| formula | functional | remark | result | measured |
|---|---|---|---|---|
| SnS with 10% SnSe, doped with 10^18.55 cm⁻³ Ag, grown at 400 °C with anion share 1 and 10^−1.5 bar of hydrogen, annealed at 400 °C | r2SCAN | hydrogen from H2 or its compound with the anion, whichever gives it the lower chemical potential | log10 of the hole concentration in cm⁻³ 19.79; base-10 logarithm of the compensating charge per cubic centimeter 13.04; log10 dopant solubility [cm^-3] 19.38; chemical-potential supersaturation -0.119 eV | - |
| wurtzite InN | r2SCAN+rVV10 | - | formation energy from the elements -0.15 eV atom⁻¹ | formation enthalpy -4.8 kcal/mol (298 K) |